DFT results

formula; symmetry; system; theory; remark; formation enthalpy [eV per atom]; experiment
Ge3Ga2Se3Te3; R3m; -; rev-vdW-DF2; -; -0.24; -
4H-SiC; P63mc; started as P63mc; DFT-PBEsol; -; -0.27; formation enthalpy -66.6 kJ/mol (4H)
Mg4Sn2STe5; P3m1; -; MACE-MPA-0 (machine-learned potential); -; -0.68; -
CoNi4Cu3; Cmmm; -; DFT-HSE06; doubtful: it relaxed to a cell whose proportions differ from the given one's by over 8%; -0.03; -
MnPdPtO6; P-31c; -; r2SCAN+rVV10; -; -1.03; -
K2PdTe2; Cmc21; -; DFT-r2SCAN; -; -0.94; -
AgCo8; I4/mmm; -; DFT-r2SCAN; doubtful: it includes the strain energy of another functional's geometry; 0.15; -
Nb8Te3; R-3m; -; r2SCAN+rVV10; -; 0.17; -
NaAlSiSe4; I-4; -; DFT-r2SCAN; -; -0.92; -
V2FeCu5; P-4m2; -; DFT-PBEsol; -; 0.15; -
HfVSb; I4/mmm; -; PET-MAD-S 1.6 (machine-learned potential); -; -0.38; -
HfGeO4; I41/amd; -; DFT-PBEsol; -; -2.64; -
HfPtS4; C2/m; -; rev-vdW-DF2; -; -1.02; -
Ga2B5As2Sb5; R3m; -; PET-OMat-S (machine-learned potential); -; 0.35; -
LaBiCu2O4; P-3m1; -; DFT-r2SCAN; -; -1.73; -
Ba2RuFeS6; Fm-3m; -; DFT-PBEsol; -; -0.91; -
Zr8C4O; P-4m2; -; SevenNet-0 (machine-learned potential); -; -0.95; -
In2PdAu3Sn3; P3m1; -; r2SCAN+rVV10; -; -0.18; -
MnNi5; Cmmm; -; DFT-r2SCAN; doubtful: it includes the strain energy of another functional's geometry; -0.12; -
NaGaPH; P63mc; -; SevenNet-l3i5 (machine-learned potential); -; -0.36; -
Cd2Hg5S4Se3; R3m; -; PET-OMat-S (machine-learned potential); -; -0.28; -
GdNiP2; P4/nmm; -; PET-OMat-S (machine-learned potential); -; -0.97; -
Rh2CuGe; Fm-3m; -; vdW-DF3-opt2; -; -0.36; -
In6AlSb7; R3m; -; PBEsol+D3; -; -0.07; -